[PBE] CoMoSi (space group F-43m, No. 216), lattice parameters set to HfCoSi values: density of states within about 0.2 eV of the Fermi level = 1.326 states/eV per atom, mean Fermi velocity = 1.599 10⁵ m/s, largest spin moment on one atom = 0.412 μB
[PBEsol] Nb2SrBaO6 (space group P4/mmm, No. 123), at p = 10 GPa: density of states within about 0.2 eV of the Fermi level = 0.235 states/eV per atom
[PBEsol] Ta2Nb2C3 (space group I4/mmm): density of states within about 0.2 eV of the Fermi level = 0.392 states/eV per atom
[PBEsol] WAs (space group I4_1md, No. 109): density of states within about 0.2 eV of the Fermi level = 0.628 states/eV per atom, mean Fermi velocity = 4.110 10⁵ m/s
[PBE] TaS2, 2D sheet: density of states within about 0.2 eV of the Fermi level = 0.771 states/eV per atom, mean in-plane Young's modulus of the sheet = 103.4 N/m
[PBEsol] HfTa2NbC4 (space group I4/mmm), +1.5% biaxial strain in the (110) plane: density of states within about 0.2 eV of the Fermi level = 0.296 states/eV per atom, energy relative to the unstrained cell = 10.20 meV/atom, mean in-plane stress, positive in tension = 9.668 GPa
[PBE] PdCuIn (space group P3m1): density of states within about 0.2 eV of the Fermi level = 0.370 states/eV per atom, mean Fermi velocity = 8.171 10⁵ m/s
[WC] CoNiAu2Sn4 (space group C2/m), -4.5% biaxial strain in the (001) plane: density of states within about 0.2 eV of the Fermi level = 0.478 states/eV per atom, energy relative to the unstrained cell = 37.98 meV/atom, mean in-plane stress, positive in tension = -7.094 GPa
[PBEsol] MoTaSe4, 2D sheet, lattice parameters set to TaMoS4 values: density of states within about 0.2 eV of the Fermi level = 0.767 states/eV per atom
[LDA+SOC] Sn2HgPb2Te5 (space group P4mm, No. 99): density of states within about 0.2 eV of the Fermi level = 0.353 states/eV per atom
[revTPSS] Co3Ir (space group P-6m2, No. 187): density of states within about 0.2 eV of the Fermi level = 1.087 states/eV per atom, mean Fermi velocity = 2.894 10⁵ m/s, spin polarisation near the Fermi level = -18.45 %, largest spin moment on one atom = 1.719 μB
[PBEsol] LaMnMg2 (space group P4/mmm), on the lattice of LaMnAl2: density of states within about 0.2 eV of the Fermi level = 0.986 states/eV per atom, mean Fermi velocity = 3.495 10⁵ m/s, spin polarisation near the Fermi level = -24.86 %, largest spin moment on one atom = 2.733 μB
[revTPSS] SnFe4Ti2C (space group P4/mmm, No. 123), at p = 4 GPa (remark: doubtful): density of states within about 0.2 eV of the Fermi level = 0.146 states/eV per atom
[PBE] NiPtSi2 (space group Pmn2_1, No. 31), +0.8% equibiaxial strain in (100): density of states within about 0.2 eV of the Fermi level = 0.306 states/eV per atom, energy relative to the unstrained cell = 1.284 meV/atom, mean in-plane stress, positive in tension = 1.573 GPa
[AM05] FeNiB2 (space group Amm2), +2% uniaxial strain along [010], other dimensions held: density of states within about 0.2 eV of the Fermi level = 0.486 states/eV per atom, mean Fermi velocity = 2.846 10⁵ m/s, spin polarisation near the Fermi level = 2.10 %, largest spin moment on one atom = 0.966 μB
[WC] MoZrN2 (space group P-3m1, No. 164): density of states within about 0.2 eV of the Fermi level = 0.300 states/eV per atom, mean Fermi velocity = 3.691 10⁵ m/s